| Compound | System | Theory | ZPE [eV] |
|---|---|---|---|
| gaseous MoCp(OH)⁺ | quartet, cation of: (cyclopentadienyl)(hydroxo)molybdenum | ωB97X-D3(BJ) | 2.684 |
| gaseous BMe2(NHMe)⁺ | doublet, cation of: dimethyl(methylamino)borane | ωB97X-D3(BJ) | 3.541 |
| gaseous Ru(CO)3(py) | name: tricarbonyl(pyridine)ruthenium | ωB97X-D3(BJ) | 3.185 |
| gaseous In(NH2)⁺ | doublet, cation of: amidoindium | ωB97X-D3(BJ) | 0.591 |
| gaseous Mg(OH)(OtBu)⁺ | doublet, cation of: (tert-butoxo)(hydroxo)magnesium | ωB97X-D3(BJ) | 3.714 |
| gaseous MoCp2(OMe)⁻ | singlet, anion of: bis(cyclopentadienyl)(methoxo)molybdenum | ωB97X-D3(BJ) | 5.686 |
| gaseous c-C4H2F4⁺ | doublet, rearranged, cation of: 3,3,4,4-tetrafluorocyclobutene | ωB97X-D3(BJ) | 1.507 |
| gaseous P(NH2)3⁺ | doublet, cation of: triaminophosphine | ωB97X-D3(BJ) | 2.201 |
| gaseous GaBr3(PMe3)⁻ | doublet, anion of: tribromo(trimethylphosphine)gallium | ωB97X-D3(BJ) | 3.196 |
| gaseous ZnCl(OCH2CF3)⁻ | doublet, anion of: chloro(2,2,2-trifluoroethoxo)zinc | ωB97X-D3(BJ) | 1.286 |
| gaseous TaCl3⁺ | doublet, cation of: tantalum trichloride | ωB97X-D3(BJ) | 0.104 |
| gaseous RuFCl⁺ | quartet, cation of: chlorofluororuthenium | ωB97X-D3(BJ) | 0.085 |